Computed values

formula	space group	system	theory	remark	result
intermetallic RhHg2	P4/mmm, no. 123	neutral Hg(Rh) defect, supercell size: 24 atoms	hybrid DFT (HSE06)	-	density of states within about 0.4 eV of the Fermi level 0.293 states/eV per atom
SrAg2Te2 (strontium silver telluride)	C2/c, no. 15	-	DFT-LDA	-	calculated smallest direct gap 0.968 eV
D0a Cu3Al	-	Bi-on-Al substitution, 1 in every 8 substituted	HSEsol	-	density of states within about 0.4 eV of the Fermi level 0.246 states/eV per atom
AgBS2	-	film with its surfaces parallel to the (100) planes, ~13 Å thick, indexed on the ordered crystal's axes, outermost S replaced by O	DFT (PBEsol)	-	mean distance to the nearest neighbour 1.869 Å; height between the outermost atoms 10.67 Å; distance from a replaced site to the nearest atom of the rest of the film 1.288 Å
Ca2CdAs2 (calcium cadmium arsenide)	Cmc21, no. 36	(110) face, 12.4-Å-thick slab	DFT-LDA	-	electron affinity 2.71 eV
HfTi7Mo6	Pm	-	PET-MAD-S 1.6 (machine-learned potential)	-	bulk modulus 144 GPa
intermetallic MgCdAgCu	F222, no. 22	-	DFT (PBEsol)	-	volume 16.5 Å³ per atom
In2PAs	P3m1, no. 156	neutral v(In) defect, 36-site supercell, all Δμ = 0 relative to the elemental phases	DFT (r2SCAN)	-	formation energy 1.46 eV
Co3Ge2 (cobalt germanide)	R-3m, no. 166	(10-11) face, 4.2-Å-thick slab	LDA+SOC	doubtful: it includes the strain energy of another functional's geometry	surface energy 1.92 J/m²
CaLa2ZrO6 (calcium lanthanum zirconium oxide)	R-3, no. 148	(10-10) face, 6.9-Å-thick slab	hybrid DFT (HSE06)	-	ionization potential 5.98 eV
CaPt2GaSi	Cmme	Fe substituting for Pt (5-fold site), 1 in 12	DFT (PBEsol)	-	density of states within about 0.4 eV of the Fermi level 0.571 states/eV per atom; spin polarisation near the Fermi level -5.09 %; net spin moment of the cell 1.361 μB; largest spin moment on one atom 1.280 μB
ScAg2GaS4 (scandium silver gallium sulfide)	I-4, no. 82	neutral v(Ag) defect (site 1 of 2), 32-site supercell, all Δμ = 0 relative to the elemental phases	DFT (r2SCAN)	doubtful: it includes the strain energy of another functional's geometry	formation energy 1.38 eV
Zn2SnSiP4	C2	-	DFT (PBEsol)	-	calculated band gap 1.09 eV
L12 MnPt3	Pm-3m	Co substituting for Mn, 11.1% Co	DFT (r2SCAN)	-	density of states within about 0.4 eV of the Fermi level 0.682 states/eV per atom; spin polarisation near the Fermi level 7.06 %; net spin moment of the cell 40.48 μB; largest spin moment on one atom 4.060 μB
IrO2 (iridium oxide)	P42/mnm, no. 136	Ti(Ir) defect, 1 of 8 replaced	DFT (r2SCAN)	-	lattice constant a 4.507 Å; lattice constant c 3.134 Å; mean distance from the doped site to its 6 nearest neighbours 1.958 Å; change in volume per atom 0.011 %
RbNaPb2Sb2 (rubidium sodium lead antimonide)	Cm, no. 8	-	DFT (PBEsol)	-	shear modulus (Hill average) 10.32 GPa; Young's modulus (Hill average) 26.58 GPa; Poisson's ratio (Hill average) 0.287; longitudinal speed of sound in a polycrystal 2.411 km/s; transverse speed of sound in a polycrystal 1.318 km/s; elastic Debye temperature 132.9 K
Sn2Te5 (tin telluride)	C2/m, no. 12	(100) face, 11.7-Å-thick slab	HISS	-	calculated smallest direct gap 1.535 eV
Sc6Pb2S	P-3m1	-	DFT (r2SCAN)	-	calculated band gap 0.00 eV
Rb2BaSn2Se4 (rubidium barium tin selenide)	C2/m, no. 12	(100) face, 8.1-Å-thick slab	hybrid DFT (HSE06)	-	calculated smallest direct gap 2.157 eV
HfZrSnS6 (hafnium zirconium tin sulfide)	R3, no. 146	-	rVV10	-	elastic constant C33 37.41 GPa; elastic constant C44 8.42 GPa; Poisson's ratio (Hill average) 0.268
CrRh2Te4 (chromium rhodium telluride)	C2/m, no. 12	-	HISS	-	net magnetic moment 0.58 μB per atom
CaBi2S4 (calcium bismuth sulfide)	-	neutral v(Bi) defect in a sheet, supercell size: 28 atoms	DFT-LDA	doubtful	ionization potential 5.68 eV
HfB (hafnium boride)	Cmcm, no. 63	-	DFT (r2SCAN)	-	density of states within about 0.2 eV of the Fermi level 0.425 states/eV per atom; mean Fermi velocity 5.141 10⁵ m/s
intermetallic Mg2Au3Cu	Cmmm, no. 65	-	DFT (PBEsol)	-	lowest optical phonon at the zone centre (negative if imaginary) 24.17 cm⁻¹